Computed values

YScAu2Ga2 (P-3m1, #164) / PET-OMAD-S (machine-learned potential) (remark: without LO-TO splitting) / top zone-centre optical mode: 222 cm^-1
Ag3TiAl4 (P4/mmm, #123) / MACE-MPA-0 (machine-learned potential) / C44: 15.72 GPa / isotropic Poisson ratio (VRH): 0.374 / polycrystalline P-wave velocity: 4.554 km s⁻¹ / aggregate shear-wave velocity VS: 2.043 km s⁻¹ / ΘD (elastic): 270.1 K